formula  symmetry  system  theory  E_surf [J/m2]
PbBiMn₂AlO₈  Cm  (201) face  r²SCAN+rVV10  0.88
Cr₃Nb₉S₁₆  C2/m  (001) face  DFT (r2SCAN)  0.58
RhBi2  P21/c  (010) surface  DFT (r2SCAN)  0.78
LaNi₃  R3̄m  (011̄5) face  r²SCAN+rVV10  1.54